Computed values

r2SCAN meta-GGA predicts that Ti2V2Rh (I4/mmm) has a field gradient Vzz (Ti) of -1.21 ×10²¹ V/m², a field gradient's asymmetry (Ti) of 0.55, a quadrupole coupling size (Ti) of 7.25 MHz, a highest NQR line (Ti) of 1.51 MHz, a field gradient Vzz (V) of 3.16 ×10²¹ V/m² and a field gradient's asymmetry (V) of 0.22. r²SCAN+rVV10 predicts that C12H10Cl2HgN4O2 (P2/c) has a field gradient Vzz (O) of -14.4 ×10²¹ V/m², a field gradient's asymmetry (O) of 0.40, a quadrupole coupling size (O) of 8.88 MHz, a highest NQR line (O) of 2.59 MHz, a field gradient Vzz (Cl) of 20.2 ×10²¹ V/m² and a field gradient's asymmetry (Cl) of 0.06. r2SCAN meta-GGA predicts that Ta2WMo6 (C2/m) has a field gradient Vzz (Ta) of -2.92 ×10²¹ V/m², a field gradient's asymmetry (Ta) of 0.48, a quadrupole coupling size (Ta) of 224 MHz, a highest NQR line (Ta) of 46.8 MHz, a field gradient Vzz (W) of -4.69 ×10²¹ V/m² and a field gradient's asymmetry (W) of 0.05. r²SCAN+U predicts that Tl2NpI2Cl4 (I4/mmm) has a field gradient Vzz (Cl) of 2.46 ×10²¹ V/m², a field gradient's asymmetry (Cl) of 0.81, a quadrupole coupling size (Cl) of 4.87 MHz and a highest NQR line (Cl) of 2.69 MHz. r2SCAN meta-GGA gives V2CoRh6 (Fmmm) a field gradient Vzz (V) of 0.29 ×10²¹ V/m², a field gradient's asymmetry (V) of 0.87, a quadrupole coupling size (V) of 0.366 MHz, a highest NQR line (V) of 0.072 MHz, a field gradient Vzz (Co) of -2.99 ×10²¹ V/m² and a field gradient's asymmetry (Co) of 0.68. r2SCAN meta-GGA gives YbZrSi2O7 (C2) a field gradient Vzz (Zr) of -5.89 ×10²¹ V/m², a field gradient's asymmetry (Zr) of 0.83, a quadrupole coupling size (Zr) of 25.1 MHz, a highest NQR line (Zr) of 6.83 MHz, a field gradient Vzz (Si) of 1.89 ×10²¹ V/m² and a field gradient's asymmetry (Si) of 0.76. r²SCAN+rVV10 predicts that C4H9N4Sb (P-1) has a field gradient Vzz (Sb) of -44.7 ×10²¹ V/m², a field gradient's asymmetry (Sb) of 0.28, a quadrupole coupling size (Sb) of 587 MHz and a highest NQR line (Sb) of 173 MHz. r2SCAN meta-GGA gives ordered Ba0.75Sr0.25Ag (Pm) a field gradient Vzz (Sr) of 3.30 ×10²¹ V/m², a field gradient's asymmetry (Sr) of 0.73, a quadrupole coupling size (Sr) of 24.4 MHz and a highest NQR line (Sr) of 3.88 MHz. r²SCAN+rVV10 gives PdH2I8 (P-1) a field gradient Vzz (H) of 1.20 ×10²¹ V/m², a field gradient's asymmetry (H) of 0.03, a quadrupole coupling size (H) of 0.083 MHz and a highest NQR line (H) of 0.063 MHz. r²SCAN+rVV10 gives C13H10I2N2O (C2/c) a field gradient Vzz (O) of -12.7 ×10²¹ V/m², a field gradient's asymmetry (O) of 0.81, a quadrupole coupling size (O) of 7.84 MHz, a highest NQR line (O) of 2.14 MHz, a field gradient Vzz (N) of -8.89 ×10²¹ V/m² and a field gradient's asymmetry (N) of 0.29. r2SCAN meta-GGA gives CaPd6Ag6 (Immm) a field gradient Vzz (Ca) of 0.44 ×10²¹ V/m², a field gradient's asymmetry (Ca) of 0.96, a quadrupole coupling size (Ca) of 0.437 MHz and a highest NQR line (Ca) of 0.084 MHz. r2SCAN meta-GGA predicts that LaTiNbIr2 (I-4m2) has a field gradient Vzz (La) of 7.98 ×10²¹ V/m², a field gradient's asymmetry (La) of 0.00, a quadrupole coupling size (La) of 39.8 MHz, a highest NQR line (La) of 8.52 MHz, a field gradient Vzz (Ti) of 4.71 ×10²¹ V/m² and a field gradient's asymmetry (Ti) of 0.00. r2SCAN meta-GGA predicts that ordered Nb2Sn0.5Ge0.5C (P-6m2) has a field gradient Vzz (C) of 0.03 ×10²¹ V/m². r²SCAN+rVV10 gives HgTl2S (R3m) a field gradient Vzz (S) of -0.66 ×10²¹ V/m², a field gradient's asymmetry (S) of 0.00, a quadrupole coupling size (S) of 1.10 MHz and a highest NQR line (S) of 0.551 MHz. r²SCAN+U predicts that CuCd2NpO6 (C2/m) has a field gradient Vzz (Cu) of -11.3 ×10²¹ V/m², a field gradient's asymmetry (Cu) of 0.02, a quadrupole coupling size (Cu) of 59.9 MHz, a highest NQR line (Cu) of 29.9 MHz, a field gradient Vzz (Cd) of -6.12 ×10²¹ V/m² and a field gradient's asymmetry (Cd) of 0.36. r²SCAN+rVV10 gives TiAsTe4 (C2/m) a field gradient Vzz (Ti) of -1.56 ×10²¹ V/m², a field gradient's asymmetry (Ti) of 0.99, a quadrupole coupling size (Ti) of 9.31 MHz, a highest NQR line (Ti) of 1.79 MHz, a field gradient Vzz (As) of -4.00 ×10²¹ V/m² and a field gradient's asymmetry (As) of 0.98.